First-principles data

Q: What does PBEsol give for Al4P3Sb (R3m)?
A: The a-axis lattice constant is 3.978 Å and the lattice parameter c is 39.22 Å.

Q: What does PBE give for neutral Vac$_{Si}$ (site 1 of 5) in ordered Sn$_{0.375}$Si$_{0.625}$ (P1) (32 atoms/cell)?
A: The near-Fermi-level density of states (DOS, window half-width ≈ 0.4 eV) is 0.181 states/eV per atom.

Task: estimate the HSE06@PBE result for a sheet of Sn8TeS3Se4.
Answer: theoretical energy band gap 1.08 eV

Task: estimate the r2SCAN result for Hf$_{2}$TiSnO$_{8}$ (P2).
Answer: volume 13.3 Å³/atom

Task: estimate the LDA result for the (10-10) surface plane of wurtzite indium nitride (P6$_{3}$mc) (slab thickness = 12.3 Å).
Answer: theoretical E$_{g}$^dir 0.307 eV
When bulk InN (P63mc) is measured, the band gap is 0.7 eV (approximate).

Q: What does LDA give for the (010) surface of AuCuIn8 (C222) (17.9 Å film)?
A: The theoretical energy band gap is 0.00 eV.

Task: estimate the WC result for Ta$_{2}$NbSb (Ama2) (remark: doubtful: it includes the strain energy of another functional's geometry).
Answer: formation energy -0.19 eV atom⁻¹

Q: What does r2SCAN+D4 give for the (10-10) surface plane of wurtzite aluminum phosphide (P6$_{3}$mc) (slab thickness = 10.0 Å)?
A: The VBM depth below vacuum is 5.92 eV.

Task: estimate the r2SCAN result for Ti substituting for Ca (15-fold site) in Ca2AuN (Cmcm) (12.5% Ti).
Answer: a-axis lattice constant 3.421 Å, unit-cell parameter b 17.85 Å, lattice parameter c 5.015 Å, mean dopant-site bond length (CN = 2) 1.860 Å and relative change in mean atomic volume -3.082 %

Q: What does PBEsol give for the (001) surface plane of beta-silver selenide (slab thickness = 3.8 Å)?
A: The VBM depth below vacuum is 4.67 eV.

Q: What does PBEsol give for the (11-20) surface plane of ordered Cd$_{0.5}$Hg$_{0.5}$Te (R3m) (slab thickness = 4.6 Å)?
A: The conduction band minimum below the vacuum level is 3.58 eV.

Q: What does PBEsol+D3(BJ) give for the (11-20) surface plane of MgZn$_{2}$S$_{2}$Se (P3m1) (slab thickness = 3.9 Å)?
A: The conduction band minimum below the vacuum level is 3.17 eV.